Task: estimate the BLYP result for Ge substituting for Si in reidite (ZrSiO4) (space group I41/a) (1 in 8).
Answer: computed largest energy gap near the Fermi level 4.273 eV and computed occupied-unoccupied gap 4.273 eV
As measured, undoped ZrSiO4 (phase not stated) has a band gap of 6.5 eV (approximate).

Q: What does MVS give for a molybdenum dopant on a titanium site (site 3 of 3) in Ti3W3Al2C4 (space group P3m1, #156) (Mo doping level: 11.1%)?
A: The electronic DOS in a window of about ±0.4 eV centered on the Fermi energy is 0.419 states/eV per atom.

Q: What does r2SCAN+SOC give for neutral interstitial antimony in HfZrSbAs (space group P-3m1, #164) (32-atom host supercell, chemical potentials taken from the elemental phases) (remark: doubtful: it includes the strain energy of another functional's geometry)?
A: The defect formation energy is 4.85 eV.

Q: What does r2SCAN-L give for CsSnSbBr6 (space group P312, #149)?
A: The electron band mass is 0.75 mₑ.